Simulation summary

A Ga atom (bonded to 5 O; 2.79 Å from the defect) at interstitial H (charge -1; as a hydroxyl; nearest metals In at 2.6 Å, In at 2.6 Å, In at 2.7 Å, Ga at 2.8 Å and Ga at 2.9 Å) in amorphous In-Ga oxide (In:Ga = 3:1) was studied in LAK on r2SCAN geometries (remark: such values missed their lab check; a learned potential made the glass; it may ionize in a larger cell; metals trap two of the electrons, and in HSE06 such forms are almost never as stable as charge +1), where its quadrupole coupling C_Q of ⁷¹Ga equals 10.8 MHz.